Formula	Space group	System	Theory	Remark	Result
Li2AuIn	F-43m	r2SCAN structure	HSE06 + Boltzmann transport with a constant mean free path	the same calculation in r2SCAN missed its lab check	ordinary weak-field Hall coefficient at 295 K (negative if electron-like) 0.637 ×10⁻¹⁰ m³/C
Sn₃PdSr	I4mm	after r2SCAN structural relaxation	LAK + Boltzmann transport with a constant relaxation time	the same calculation in r2SCAN missed its lab check on Hall coefficients for a constant mean free path; a component's sign depends on the scattering that is assumed	ordinary weak-field Hall coefficient at 295 K (negative if electron-like) (field along a) 3.33 ×10⁻¹⁰ m³/C; ordinary weak-field Hall coefficient at 295 K (negative if electron-like) (field along c) 5.36 ×10⁻¹⁰ m³/C; ordinary weak-field Hall coefficient at 295 K (negative if electron-like) (averaged over directions) 4.00 ×10⁻¹⁰ m³/C
Bi₅MgLa₃	P6₃/mcm	after r2SCAN structural relaxation	PBEsol + Boltzmann transport with a constant mean free path	the same calculation in r2SCAN missed its lab check; without dispersion, so weakly bound layers or chains may lie too far apart; a component's sign depends on the scattering that is assumed	ordinary weak-field Hall coefficient at 295 K (negative if electron-like) (field along a) -2.85 ×10⁻¹⁰ m³/C; ordinary weak-field Hall coefficient at 295 K (negative if electron-like) (field along c) 14.6 ×10⁻¹⁰ m³/C; ordinary weak-field Hall coefficient at 295 K (negative if electron-like) (averaged over directions) 2.97 ×10⁻¹⁰ m³/C
AlPtZr	P6̄2c	after r2SCAN structural relaxation	LAK + Boltzmann transport with a constant mean free path	the same calculation in r2SCAN missed its lab check; so anisotropic that a polycrystal's value can lie far from the mean	ordinary weak-field Hall coefficient at 295 K (negative if electron-like) (field along a) 5.03 ×10⁻¹⁰ m³/C; ordinary weak-field Hall coefficient at 295 K (negative if electron-like) (field along c) 15.0 ×10⁻¹⁰ m³/C; ordinary weak-field Hall coefficient at 295 K (negative if electron-like) (averaged over directions) 8.35 ×10⁻¹⁰ m³/C
Ir2P	Fm-3m	r2SCAN structure	r²SCAN + Boltzmann transport with a constant mean free path	this method missed its lab check; the lattice has imaginary phonons at 295 K in one or more functionals	ordinary weak-field Hall coefficient at 295 K (negative if electron-like) 2.25 ×10⁻¹⁰ m³/C
SrAl2Ge2	P-3m1	r2SCAN structure	r²SCAN with spin–orbit coupling + Boltzmann transport with a constant relaxation time	the same calculation in r2SCAN missed its lab check on Hall coefficients for a constant mean free path; its Fermi surface is small, so slight doping could change this greatly; it has a gap, or nearly one, in some functional, so may be no metal; the mean Hall coefficient's sign depends on the scattering that is assumed; so anisotropic that a polycrystal's value can lie far from the mean	ordinary weak-field Hall coefficient at 295 K (negative if electron-like) (field along a) -7.04 ×10⁻¹⁰ m³/C; ordinary weak-field Hall coefficient at 295 K (negative if electron-like) (field along c) -37.8 ×10⁻¹⁰ m³/C; ordinary weak-field Hall coefficient at 295 K (negative if electron-like) (averaged over directions) -17.3 ×10⁻¹⁰ m³/C
ZnLi₂Si	P6₃/mmc	after r2SCAN structural relaxation	HSE06 + Boltzmann transport with a constant mean free path	the same calculation in r2SCAN missed its lab check; so anisotropic that a polycrystal's value can lie far from the mean	ordinary weak-field Hall coefficient at 295 K (negative if electron-like) (field along a) -23.6 ×10⁻¹⁰ m³/C; ordinary weak-field Hall coefficient at 295 K (negative if electron-like) (field along c) 27.6 ×10⁻¹⁰ m³/C; ordinary weak-field Hall coefficient at 295 K (negative if electron-like) (averaged over directions) -6.53 ×10⁻¹⁰ m³/C
LaRuSi3	I4mm	r2SCAN structure	PBEsol + Boltzmann transport with a constant mean free path	the same calculation in r2SCAN missed its lab check	ordinary weak-field Hall coefficient at 295 K (negative if electron-like) (field along a) 1.05 ×10⁻¹⁰ m³/C; ordinary weak-field Hall coefficient at 295 K (negative if electron-like) (field along c) 1.66 ×10⁻¹⁰ m³/C; ordinary weak-field Hall coefficient at 295 K (negative if electron-like) (averaged over directions) 1.25 ×10⁻¹⁰ m³/C
CuAu-type InMg	-	-	PBEsol + Boltzmann transport with electron-phonon scattering	the same calculation in r2SCAN missed its lab check on Hall coefficients for a constant mean free path; the functionals disagree on the Hall coefficient's sign	ordinary weak-field Hall coefficient at 295 K (negative if electron-like) (field along a) -0.154 ×10⁻¹⁰ m³/C; ordinary weak-field Hall coefficient at 295 K (negative if electron-like) (field along c) -0.177 ×10⁻¹⁰ m³/C; ordinary weak-field Hall coefficient at 295 K (negative if electron-like) (averaged over directions) -0.162 ×10⁻¹⁰ m³/C; phonon-limited Hall mobility at 295 K (from the means over directions) 3.2 cm²/(V s)
Sn₄IrLi	I4/mcm	after r2SCAN structural relaxation	LAK + Boltzmann transport with a constant relaxation time	the same calculation in r2SCAN missed its lab check on Hall coefficients for a constant mean free path; the mean Hall coefficient's sign depends on the scattering that is assumed; so anisotropic that a polycrystal's value can lie far from the mean	ordinary weak-field Hall coefficient at 295 K (negative if electron-like) (field along a) 17.1 ×10⁻¹⁰ m³/C; ordinary weak-field Hall coefficient at 295 K (negative if electron-like) (field along c) 0.360 ×10⁻¹⁰ m³/C; ordinary weak-field Hall coefficient at 295 K (negative if electron-like) (averaged over directions) 11.5 ×10⁻¹⁰ m³/C
GaYI	P3̄m1	after r2SCAN structural relaxation	PBEsol + Boltzmann transport with a constant mean free path	the same calculation in r2SCAN missed its lab check; without dispersion, so weakly bound layers or chains may lie too far apart; so anisotropic that a polycrystal's value can lie far from the mean	ordinary weak-field Hall coefficient at 295 K (negative if electron-like) (field along a) 38.2 ×10⁻¹⁰ m³/C; ordinary weak-field Hall coefficient at 295 K (negative if electron-like) (field along c) -44.6 ×10⁻¹⁰ m³/C; ordinary weak-field Hall coefficient at 295 K (negative if electron-like) (averaged over directions) 10.6 ×10⁻¹⁰ m³/C
Au₇Rb₃	Cmmm	r2SCAN-optimized geometry with lattice parameters a < c < b	LAK + Boltzmann transport with a constant relaxation time	the same calculation in r2SCAN missed its lab check on Hall coefficients for a constant mean free path; a component's sign depends on the scattering that is assumed; so anisotropic that a polycrystal's value can lie far from the mean	ordinary weak-field Hall coefficient at 295 K (negative if electron-like) (field along a) 0.841 ×10⁻¹⁰ m³/C; ordinary weak-field Hall coefficient at 295 K (negative if electron-like) (field along b) 2.34 ×10⁻¹⁰ m³/C; ordinary weak-field Hall coefficient at 295 K (negative if electron-like) (field along c) 10.8 ×10⁻¹⁰ m³/C; ordinary weak-field Hall coefficient at 295 K (negative if electron-like) (averaged over directions) 4.64 ×10⁻¹⁰ m³/C
PtGe₂	Pnnm	r2SCAN-optimized geometry with lattice parameters c < a < b	HSE06 + Boltzmann transport with a constant relaxation time	the same calculation in r2SCAN missed its lab check on Hall coefficients for a constant mean free path	ordinary weak-field Hall coefficient at 295 K (negative if electron-like) (field along a) 6.64 ×10⁻¹⁰ m³/C; ordinary weak-field Hall coefficient at 295 K (negative if electron-like) (field along b) 2.86 ×10⁻¹⁰ m³/C; ordinary weak-field Hall coefficient at 295 K (negative if electron-like) (field along c) 4.05 ×10⁻¹⁰ m³/C; ordinary weak-field Hall coefficient at 295 K (negative if electron-like) (averaged over directions) 4.52 ×10⁻¹⁰ m³/C
InZr₂N MAX phase	-	after r2SCAN structural relaxation	LAK + Boltzmann transport with a constant mean free path	the same calculation in r2SCAN missed its lab check	ordinary weak-field Hall coefficient at 295 K (negative if electron-like) (field along a) -1.60 ×10⁻¹⁰ m³/C; ordinary weak-field Hall coefficient at 295 K (negative if electron-like) (field along c) -4.17 ×10⁻¹⁰ m³/C; ordinary weak-field Hall coefficient at 295 K (negative if electron-like) (averaged over directions) -2.46 ×10⁻¹⁰ m³/C
Cu3Au-type Cu₃Pd	-	after r2SCAN structural relaxation	r²SCAN + Boltzmann transport with a constant mean free path	this method missed its lab check	ordinary weak-field Hall coefficient at 295 K (negative if electron-like) -0.437 ×10⁻¹⁰ m³/C
HgY	Pm3̄m	after r2SCAN structural relaxation	r²SCAN with spin–orbit coupling + Boltzmann transport with a constant mean free path	the same calculation in r2SCAN missed its lab check; the mean Hall coefficient's sign depends on the scattering that is assumed	ordinary weak-field Hall coefficient at 295 K (negative if electron-like) 0.783 ×10⁻¹⁰ m³/C
Ni₂SrAs₂	I4/mmm	after r2SCAN structural relaxation	r²SCAN + Boltzmann transport with a constant relaxation time	this method missed its lab check on Hall coefficients for a constant mean free path; so anisotropic that a polycrystal's value can lie far from the mean	ordinary weak-field Hall coefficient at 295 K (negative if electron-like) (field along a) 1.21 ×10⁻¹⁰ m³/C; ordinary weak-field Hall coefficient at 295 K (negative if electron-like) (field along c) -1.27 ×10⁻¹⁰ m³/C; ordinary weak-field Hall coefficient at 295 K (negative if electron-like) (averaged over directions) 0.386 ×10⁻¹⁰ m³/C
AgPt₅P	P4/mmm	after r2SCAN structural relaxation	r²SCAN + Boltzmann transport with a constant relaxation time	this method missed its lab check on Hall coefficients for a constant mean free path; the lattice has imaginary phonons at 295 K in one or more functionals; the mean Hall coefficient's sign depends on the scattering that is assumed	ordinary weak-field Hall coefficient at 295 K (negative if electron-like) (field along a) -0.235 ×10⁻¹⁰ m³/C; ordinary weak-field Hall coefficient at 295 K (negative if electron-like) (field along c) -1.22 ×10⁻¹⁰ m³/C; ordinary weak-field Hall coefficient at 295 K (negative if electron-like) (averaged over directions) -0.562 ×10⁻¹⁰ m³/C
hcp Re	P63/mmc	r2SCAN structure	PBEsol + Boltzmann transport with a constant mean free path	the same calculation in r2SCAN missed its lab check; the lattice has imaginary phonons at 295 K in one or more functionals	ordinary weak-field Hall coefficient at 295 K (negative if electron-like) (field along a) 0.197 ×10⁻¹⁰ m³/C; ordinary weak-field Hall coefficient at 295 K (negative if electron-like) (field along c) 1.06 ×10⁻¹⁰ m³/C; ordinary weak-field Hall coefficient at 295 K (negative if electron-like) (averaged over directions) 0.485 ×10⁻¹⁰ m³/C
Cu₂TlSe₂	I4/mmm	after r2SCAN structural relaxation	HSE06 + Boltzmann transport with a constant relaxation time	the same calculation in r2SCAN missed its lab check on Hall coefficients for a constant mean free path; so anisotropic that a polycrystal's value can lie far from the mean	ordinary weak-field Hall coefficient at 295 K (negative if electron-like) (field along a) 1.02 ×10⁻¹⁰ m³/C; ordinary weak-field Hall coefficient at 295 K (negative if electron-like) (field along c) 1.93 ×10⁻¹⁰ m³/C; ordinary weak-field Hall coefficient at 295 K (negative if electron-like) (averaged over directions) 1.32 ×10⁻¹⁰ m³/C
PdHf₂	I4/mmm	after r2SCAN structural relaxation	LAK + Boltzmann transport with a constant mean free path	the same calculation in r2SCAN missed its lab check	ordinary weak-field Hall coefficient at 295 K (negative if electron-like) (field along a) 2.61 ×10⁻¹⁰ m³/C; ordinary weak-field Hall coefficient at 295 K (negative if electron-like) (field along c) -1.01 ×10⁻¹⁰ m³/C; ordinary weak-field Hall coefficient at 295 K (negative if electron-like) (averaged over directions) 1.40 ×10⁻¹⁰ m³/C
B1 ZrN	-	after r2SCAN structural relaxation	HSE06 + Boltzmann transport with a constant mean free path	the same calculation in r2SCAN missed its lab check	ordinary weak-field Hall coefficient at 295 K (negative if electron-like) -1.24 ×10⁻¹⁰ m³/C
Pd₄BaB	Pnma	r2SCAN cell and atomic positions, with c > a > b	PBEsol + Boltzmann transport with a constant mean free path	the same calculation in r2SCAN missed its lab check; the mean Hall coefficient's sign depends on the scattering that is assumed; so anisotropic that a polycrystal's value can lie far from the mean	ordinary weak-field Hall coefficient at 295 K (negative if electron-like) (field along a) 13.8 ×10⁻¹⁰ m³/C; ordinary weak-field Hall coefficient at 295 K (negative if electron-like) (field along b) -2.49 ×10⁻¹⁰ m³/C; ordinary weak-field Hall coefficient at 295 K (negative if electron-like) (field along c) -7.41 ×10⁻¹⁰ m³/C; ordinary weak-field Hall coefficient at 295 K (negative if electron-like) (averaged over directions) 1.29 ×10⁻¹⁰ m³/C
Cu₄La₅P₄O₄Cl₂	I4/mmm	after r2SCAN structural relaxation	PBEsol + Boltzmann transport with a constant relaxation time	the same calculation in r2SCAN missed its lab check on Hall coefficients for a constant mean free path; a component's sign depends on the scattering that is assumed; may not be converged; so anisotropic that a polycrystal's value can lie far from the mean; numerically unsure, as it hardly conducts in one direction	ordinary weak-field Hall coefficient at 295 K (negative if electron-like) (field along a) 69.6 ×10⁻¹⁰ m³/C; ordinary weak-field Hall coefficient at 295 K (negative if electron-like) (field along c) -2.31 ×10⁻¹⁰ m³/C; ordinary weak-field Hall coefficient at 295 K (negative if electron-like) (averaged over directions) 45.6 ×10⁻¹⁰ m³/C
HfPtSi	Pnma	r2SCAN structure, axes b < a < c	HSE06 + Boltzmann transport with a constant relaxation time	the same calculation in r2SCAN missed its lab check on Hall coefficients for a constant mean free path; its Fermi surface is small, so slight doping could change this greatly; the mean Hall coefficient's sign depends on the scattering that is assumed	ordinary weak-field Hall coefficient at 295 K (negative if electron-like) (field along a) -89.8 ×10⁻¹⁰ m³/C; ordinary weak-field Hall coefficient at 295 K (negative if electron-like) (field along b) 64.6 ×10⁻¹⁰ m³/C; ordinary weak-field Hall coefficient at 295 K (negative if electron-like) (field along c) 35.7 ×10⁻¹⁰ m³/C; ordinary weak-field Hall coefficient at 295 K (negative if electron-like) (averaged over directions) 3.50 ×10⁻¹⁰ m³/C
Heusler InAg₂Sc	-	-	RPBE + Boltzmann transport with electron-phonon scattering	the same calculation in r2SCAN missed its lab check on Hall coefficients for a constant mean free path	ordinary weak-field Hall coefficient at 295 K (negative if electron-like) 0.718 ×10⁻¹⁰ m³/C; phonon-limited Hall mobility at 295 K 3.3 cm²/(V s)
Ni₅La₂B₄	C2/m	relaxed using the r2SCAN functional, b the shortest axis and a the longest	HSE06 + Boltzmann transport with a constant mean free path	the same calculation in r2SCAN missed its lab check; so anisotropic that a polycrystal's value can lie far from the mean	ordinary weak-field Hall coefficient at 295 K (negative if electron-like) (averaged over directions) -1.86 ×10⁻¹⁰ m³/C
orthorhombic Bi₂Pt	-	structure optimized with r2SCAN, axes chosen so that c > b > a	HSE06 + Boltzmann transport with a constant relaxation time	the same calculation in r2SCAN missed its lab check on Hall coefficients for a constant mean free path; without dispersion, so weakly bound layers or chains may lie too far apart	ordinary weak-field Hall coefficient at 295 K (negative if electron-like) (field along a) -11.7 ×10⁻¹⁰ m³/C; ordinary weak-field Hall coefficient at 295 K (negative if electron-like) (field along b) -18.3 ×10⁻¹⁰ m³/C; ordinary weak-field Hall coefficient at 295 K (negative if electron-like) (field along c) -12.1 ×10⁻¹⁰ m³/C; ordinary weak-field Hall coefficient at 295 K (negative if electron-like) (averaged over directions) -14.0 ×10⁻¹⁰ m³/C
rhombohedral Ni₃C	-	after r2SCAN structural relaxation	LAK + Boltzmann transport with a constant mean free path	the same calculation in r2SCAN missed its lab check	ordinary weak-field Hall coefficient at 295 K (negative if electron-like) (field along a) -1.06 ×10⁻¹⁰ m³/C; ordinary weak-field Hall coefficient at 295 K (negative if electron-like) (field along c) 1.25 ×10⁻¹⁰ m³/C; ordinary weak-field Hall coefficient at 295 K (negative if electron-like) (averaged over directions) -0.293 ×10⁻¹⁰ m³/C
Bi₂Pd₅	C2/m	relaxed using the r2SCAN functional, b the shortest axis and a the longest	PBEsol + Boltzmann transport with a constant mean free path	the same calculation in r2SCAN missed its lab check	ordinary weak-field Hall coefficient at 295 K (negative if electron-like) (averaged over directions) -0.392 ×10⁻¹⁰ m³/C
Al₂Ni₆Y₃	Im3̄m	after r2SCAN structural relaxation	HSE06 + Boltzmann transport with a constant mean free path	the same calculation in r2SCAN missed its lab check; the mean Hall coefficient's sign depends on the scattering that is assumed	ordinary weak-field Hall coefficient at 295 K (negative if electron-like) 5.46 ×10⁻¹⁰ m³/C
B20-type RhGe	-	after r2SCAN structural relaxation	HSE06 + Boltzmann transport with a constant relaxation time	the same calculation in r2SCAN missed its lab check on Hall coefficients for a constant mean free path; the mean Hall coefficient's sign depends on the scattering that is assumed	ordinary weak-field Hall coefficient at 295 K (negative if electron-like) 9.57 ×10⁻¹⁰ m³/C